DFT results

HSE06 run on double perovskite Ba2FeMoO6, at 4 GPa finished: theoretical band-gap energy = 0.00 eV
PET-MAD-S 1.6 (machine-learned potential) run on Cd4 Mg2 S3 Se3 (No. 156) (remark: without LO-TO splitting) finished: top zone-centre optical mode = 371 1/cm
GGA-PBE run on Mn1 Zn1 (No. 221) finished: DOS near E_F (about ±0.2 eV) = 0.512 states/eV per atom, mean Fermi velocity ⟨v_F⟩ = 2.860 10⁵ m/s, spin polarisation near the Fermi level = -28.50 %, maximum local spin moment = 2.808 Bohr magnetons [measured: Mn0.50Zn0.50 (alloy, β1, CsCl type, Pm-3m): ordered moment = 3.4 μB (for Mn, canted, total Mn moment, neutron diffraction)]
GGA-PBEsol run on Na3PS4 (I-43m) finished: compression modulus = 26 GPa
MACE-MPA-0 (machine-learned potential) run on Nb1 O6 Pb2 Ti1 (No. 123) (remark: without LO-TO splitting) finished: top zone-centre optical mode = 455 1/cm
SevenNet-0 (machine-learned potential) run on B1 Ga1 N1 Sb1 (No. 160) finished: lowest zone-center optical phonon frequency (negative if imaginary) = 66.07 1/cm
GGA-PBEsol run on Ga5 N6 Sc1 (No. 8) finished: hole effective mass (harmonic mean over directions) = 1.234 m0
LDA run on Mo1 S1 Te1 (No. 160), at 1 GPa finished: average volume per atom = 19.8 Å^3/atom
PET-OMAD-S (machine-learned potential) run on rock-salt PbTe (Fm-3m) finished: compression modulus = 39 GPa [measured: bulk modulus = 41.3 GPa (cubic, from single-crystal elastic constants)]
PET-OMAD-S (machine-learned potential) run on Li2AuIn (F-43m), at 5 GPa finished: lowest zone-center optical phonon frequency (negative if imaginary) = 140.9 1/cm
GGA-PBE run on Bi1 K1 La1 O6 Ti1 (No. 216) finished: DOS near E_F (about ±0.2 eV) = 0.195 states/eV per atom
r²SCAN run on CuAl5 (P-3m1), -4.5% uniaxial strain along [0001], other dimensions held finished: theoretical band-gap energy = 0.00 eV